First-principles data

r²SCAN run on RbPaN2 (R-3m) finished: ⟨q_Bader⟩(Rb) = 0.77 e, ⟨q_Bader⟩(Pa) = 2.51 e, ⟨q_Bader⟩(N) = -1.64 e
r²SCAN+rVV10 run on CuInI4 (I-4) finished: ⟨q_Bader⟩(Cu) = 0.39 e, ⟨q_Bader⟩(In) = 1.12 e, ⟨q_Bader⟩(I) = -0.38 e